Calculated properties

TM run on trigonal GaYN₂ (P3m1) finished: electron band mass = 0.13 m0
rVV10 run on monoclinic PdP₂S₆ (C2), two-dimensional (2D) nanosheet, thickness of 2 layers (remark: doubtful) finished: electron band mass = 0.62 m0
r2SCAN+D4+SOC run on AlAsSiS (P3m1), sheet, 2 layers finished: electron band mass = 0.69 m0
HISS run on orthorhombic PdCs₂TeSe (Pmc2₁) finished: electron band mass = 0.68 m0
PBEsol run on Cd3HgS3Se (Cm) finished: electron band mass = 0.06 m0
HSE06+D3 run on trigonal AlGeTe₃ (P-31m), two-dimensional (2D) nanosheet, 1 monolayer (remark: doubtful) finished: electron band mass = 0.30 m0
r2SCAN+D3(BJ)+SOC run on MgCdSe2 (I-42d) finished: electron band mass = 0.18 m0
HSE06 run on monoclinic AgCu₃Sb₄S₈ (Pm) finished: electron band mass = 0.38 m0